First-principles data

Compound & Space group & Case & Functional & Remark & Change in formation energy at +1% strain under uniaxial stress along [110] in the most favourable orientation (charge 0) [meV] \\
\hline
zinc-blende GaP & F-43m & N on P's site next to Si on Ga's site, in its lowest form at each charge & HSE06 & a charge isn't stable at this strain; not checked against measurements & 69 \\